[r²SCAN] amorphous InGaZnO4 of low density (5.24 g/cm³), O atom (bonded to 3 In and 1 Zn; 3.74 Å from the defect) at interstitial H (charge -1; as a hydroxyl; nearest metals Zn at 2.7 Å, In at 2.8 Å, Ga at 2.8 Å, In at 3.0 Å and Zn at 3.1 Å) (remark: such values missed their lab check; a learned potential made the glass; metals trap two of the electrons, and in HSE06 such forms are almost never as stable as charge +1; includes a lasting rearrangement of the glass): quadrupole coupling C_Q of ¹⁷O = 2.99 MHz, field-gradient asymmetry η = 0.21